hexagonal Co3 Ga1 [P6<sub>3</sub>/mmc]; r²SCAN; mean Bader charge (Co): -0.04 e; mean Bader charge (Ga): 0.13 e
triclinic Ir1 Rh5 Ta4 [P-1]; r²SCAN; mean Bader charge (Ta): 1.34 e; mean Bader charge (Rh): -0.82 e; mean Bader charge (Ir): -1.24 e